First-principles data

a learned potential, harmonic, on a structure that the potential relaxed and DFT didn't run on CuBe [Cmcm, no. 63] finished: wavenumber of the lowest-lying q = 0 optical phonon computed with an ML potential (negative for an unstable mode) = 146 cm^-1, ω_max(Γ) (MLIP, no LO-TO splitting) = 607 cm^-1, lowest phonon frequency at cell-doubling wavevectors from a machine-learning potential (negative if imaginary) = 83 cm^-1, wavenumber of the largest imaginary mode from a machine-learned force field (written as negative, 0 if absent) = 0 cm^-1, upper limit of the phonon spectrum predicted by an ML potential = 614 cm^-1, average phonon frequency from a machine-learning interatomic potential = 302 cm^-1
r2SCAN run on CsMn2P2 [I4/mmm] finished: rms group velocity of electrons at the Fermi energy = 1.76 10⁵ m/s, ωp↑² − ωp↓² (↑ majority spin, ↓ minority spin) = 0.0 eV²
r2SCAN run on MgBeSi [P4/nmm, no. 129] finished: intrinsic resistivity at 300 K = 37 uOhm cm
r2SCAN run on gamma-GaSe [R3m, no. 160] finished: ρ = 4.80 g/cc, energy above the convex hull of competing phases = -95 meV atom⁻¹, cohesive energy Ec = 3.38 eV per atom; vs measured: GaSe (hexagonal): density = 5.03 g/cm³ (300 K)
HSE06+D3 run on SnSb₂Se₅ [C2/m, no. 12] finished: calculated bandgap = 1.0 eV
r2SCAN+rVV10 run on K8Li6Be6GeF30 [P3] finished: magnetic moment = 0.0 Bohr magnetons per atom
r2SCAN+rVV10 run on MgAlAsTe [P3m1, no. 156] finished: ρ = 4.29 g/cc, energy above the convex hull of competing phases = 190 meV atom⁻¹, cohesive energy Ec = 3.41 eV per atom
linear response in PBEsol run on B19 MoRh [Pmma] finished: electron-phonon interaction constant λ = 0.50
r2SCAN run on La3NS3 [Pnma] (remark: without LO-TO splitting) finished: ω_max(Γ) = 504 cm^-1
r2SCAN+rVV10 run on Cs2AgI5 [Pm] finished: magnetic moment = 0.0 Bohr magnetons per atom
r2SCAN run on Te₂S [C2, no. 5] finished: mean atomic volume = 32 Å^3/atom
r2SCAN run on GeAsP [Pmc2₁, no. 26] finished: electron effective mass in the lightest direction = 0.39 mₑ, m*e along the heaviest axis = 1.01 mₑ, DOS effective mass of electrons mde = 2.55 mₑ, energy separation to the next conduction band at the CBM = 0.50 eV, minimum energy separation to the next conduction band for states near the CBM = 0.00 eV, lowest hole effective mass in any crystal direction = 0.54 mₑ
r2SCAN+rVV10 run on cubic perovskite CsSnBr₃ finished: ρ = 4.24 g/cc, energy above the convex hull of competing phases = 6 meV atom⁻¹, cohesive energy Ec = 3.09 eV per atom
r2SCAN run on CsRb₂LuF₆ [P2₁/c, no. 14] finished: magnetic moment = 0.0 Bohr magnetons per atom
full matrix elements in PBEsol, on HSE06's bands run on RbAlTe₂ [I4/mcm, no. 140], carriers: electrons finished: electron mobility calculated with full electron–phonon matrix elements = 110 cm²/Vs
r2SCAN run on Ca₄HF₇ [Pm, no. 6] finished: magnetic moment = 0.0 Bohr magnetons per atom